Task: estimate the rev-vdW-DF2//r2SCAN+rVV10 result for the reaction O-H* + Ru(dmpd)2 → O-Ru(dmpd)* + Hdmpd (Ru(dmpd)2 = bis(2,4-dimethylpentadienyl)ruthenium) on amorphous Ta2O5 with 4.7 OH per nm² (1.27 nm² cell) (remark: r2SCAN+rVV10 missed its lab check on barriers; a higher saddle may lie on the way; one patch of a glass that a learned potential made; the slab has a lower form).
Answer: activation energy E_a referenced to the adsorbed state 0.47 eV and energy of the transition state with respect to the separated reactants -0.64 eV

Task: estimate the BEEF-vdW on rescaled rev-vdW-DF2 geometries result for Mg in place of one Cu atom 3.6 Å below the Cu(100) surface (remark: the same calculation in rev-vdW-DF2 missed its lab check on pure metals).
Answer: substitution energy of Mg for Cu relative to bulk Mg and bulk Cu -0.19 eV and energy of segregation from the corresponding site 5.4 Å deep to this site (negative if favorable) -0.02 eV

Task: estimate the r2SCAN+rVV10 result for the reaction N-H* + Mo(MeCp)(CO)2(NO) → N-Mo(CO)2(NO)* + MeCpH (Mo(MeCp)(CO)2(NO) = dicarbonyl(methylcyclopentadienyl)(nitrosyl)molybdenum) at a full inhibitor layer of acetylacetone (enol) (bound by Hacac + NH2* → C5H7O2* + NH3; 3.4 per nm²), less one molecule per cell, on amorphous Si3N4 surface with 4.3 NH2 nm⁻² and 4.3 NH nm⁻² (surface cell area 1.16 nm²) (remark: not checked against measurements; an unconfirmed saddle; its edge-sharing tetrahedra may be unusually reactive; one patch of a glass that a learned potential made; the slab has a lower form).
Answer: energy of the transition state with respect to the separated reactants 1.67 eV, activation energy E_a referenced to the adsorbed state 2.49 eV and ΔE‡ shift of the TS level by the inhibitor (inhibited − uninhibited, best site on each) 1.05 eV

Q: What does ωB97M-V//ωB97X-D3(BJ) give for the gas-phase dissociative electron attachment e⁻ + SnMe2(SiH3) → SnMe2⁻ + SiH3 (remark: not checked against measurements)?
A: The reaction threshold energy from thermochemistry at 0 K is 0.94 eV.